Simulation summary

BiMn₂S (C2/m, monoclinic) was studied in HSEsol, where its magnetization M equals 2.3 Bohr magnetons per atom.
Within r2SCAN+rVV10, BiSbSe3 (Pmn21) is found to have a volume of 28 A^3/atom.
GaAuCuBO₄ (I4̄, tetragonal) was studied in hybrid DFT (HSE06), where its lowest Γ-point phonon frequency excluding acoustic modes (imaginary reported as negative) equals -36.22 cm-1.
Na₃HF₂ (Immm, orthorhombic) (+0.8% uniaxial strain along [001]) was studied in DFT (r2SCAN) (remark: without LO-TO splitting), where its highest-frequency Γ mode without LO–TO splitting equals 844 cm-1.
Within DFT (LDA), InRhHf₄ (P4/mmm, tetragonal) is found to have a mean density of states in a window of roughly ±0.2 eV centred on EF of 0.691 states/eV per atom.
Within DFT (r2SCAN), NaAcSbH (P-6m2) (remark: doubtful) is found to have an average electronic part of the relative permittivity of 9.727 and a static refractive index n(0) averaged over directions of 3.119.
HfZrTiTeO5 (P1) was studied in r2SCAN+D3(BJ), where its volume equals 17 A^3/atom.
Within hybrid DFT (HSE06), ordered Ba₀.₇₅Sr₀.₂₅C₂ (C2, monoclinic) is found to have a shortest C–neighbor distance in the first coordination shell of 1.250 angstrom and a d_max from C to its first coordination shell of 1.251 angstrom.
In₂BN₂P (Imm2, orthorhombic) was studied in EV93, where its theoretical direct band gap equals 0.253 eV.
InZn₃AgO₅ (P1, triclinic) was studied in MACE-MPA-0 (machine-learned potential), where its lowest Γ-point phonon frequency excluding acoustic modes (imaginary reported as negative) equals 42.47 cm-1.
ZrTi (P-6m2) (3 + 3 superlattice) was studied in hybrid DFT (HSE06), where its theoretical energy band gap equals 0.0 eV.
ReNb₂ZrS₈ (P3m1, trigonal) (+1.6% biaxial strain in the (0001) plane, other dimensions held) was studied in HSE06+D3(BJ), where its mean density of states in a window of roughly ±0.4 eV centred on EF equals 0.305 states/eV per atom, its spin polarisation near the Fermi level equals -34.86 %, its highest spin magnetic moment among all atomic sites equals 0.538 Bohr magnetons, its E_strain equals 7.730 meV per atom and its mean in-plane stress (negative in compression) equals 4.060 GPa.
Within DFT (LDA), NaCsO (P4/nmm, tetragonal) (remark: doubtful: it relaxed to a cell whose proportions differ from the given one's by over 8%) is found to have an electron effective mass m* of 0.32 mₑ.
TiAl (titanium aluminide) (P6̄m2, hexagonal) was studied in DFT-PBEsol, where its volume equals 16 A^3/atom.
HfTiZr₂O₈ (Imm2, orthorhombic) was studied in PBEsol0, where its theoretical direct band gap equals 5.084 eV.
Within PET-OMat-S (machine-learned potential), FeAl (iron monoaluminide) (Imma, orthorhombic) (remark: without LO-TO splitting) is found to have a highest-frequency Γ mode without LO–TO splitting of 371 cm-1.
Cd2MnS3 (P63mc) (+1% biaxial strain in the (11-20) plane) was studied in DFT (r2SCAN) (remark: not the ground state), where its magnetization M equals 0.8 Bohr magnetons per atom.
TiNbMoAl (P4mm) was studied in WC, where its mean density of states in a window of roughly ±0.2 eV centred on EF equals 0.501 states/eV per atom and its average electron speed at the Fermi level equals 2.941 10⁵ m/s.
Y₈Si₅C (I4̄, tetragonal) (-1.2% biaxial strain in the (001) plane) was studied in hybrid DFT (HSE06), where its volume equals 23 A^3/atom.
CdNi₅ (P4/mmm, tetragonal) was studied in DFT-PBEsol (remark: without LO-TO splitting), where its highest-frequency Γ mode without LO–TO splitting equals 280 cm-1.
ThK₂Sb₂ (P3̄m1, trigonal) was studied in hybrid DFT (HSE06), where its bulk modulus equals 19 GPa.
Within DFT (r2SCAN), La₄Si₃GeO₁₄ (Pm, monoclinic) is found to have an electron effective mass m* of 0.64 mₑ.
VZn₂AcN₄ (I4̄2m, tetragonal) was studied in MACE-MPA-0+D3(BJ) (machine-learned potential), where its lowest Γ-point phonon frequency excluding acoustic modes (imaginary reported as negative) equals 115.8 cm-1.
Within hybrid DFT (HSE06), Ga3AlAs3N (Pmm2) is found to have a ΔHf of -0.4 eV/atom.
GaAl2N3 (I-4m2) (at 6 GPa) was studied in PET-OMat-S (machine-learned potential), where its volume equals 11 A^3/atom.
Within PBEsol0, B4AsN3 (P-43m) is found to have a volume of 8 A^3/atom.
Within DFT (r2SCAN), MgBa₂As₂ (Cmc2₁, orthorhombic) is found to have a theoretical direct band gap of 1.327 eV.
Within DFT-PBEsol, PdBaAs₂ (Cmcm, orthorhombic) (on the lattice of BaPdSb2) is found to have a lowest Γ-point phonon frequency excluding acoustic modes (imaginary reported as negative) of -89.75 cm-1.
Within AM05, Ga₃PdLa (I4mm, tetragonal) is found to have a mean density of states in a window of roughly ±0.2 eV centred on EF of 0.449 states/eV per atom.
rutile iridium oxide (+3% uniaxial strain along [001]) was studied in MS-B86bl, where its theoretical energy band gap equals 0.0 eV. As measured, unstrained IrO2 (rutile, P42/mnm) has a band gap of 0 eV (metallic, no gap).
Within DFT-PBEsol, Zr₂O (P3̄m1, trigonal) is found to have a volume of 16 A^3/atom.
Within DFT-PBEsol, ZnHf (P4/nmm, tetragonal) (remark: without LO-TO splitting) is found to have a highest-frequency Γ mode without LO–TO splitting of 180 cm-1.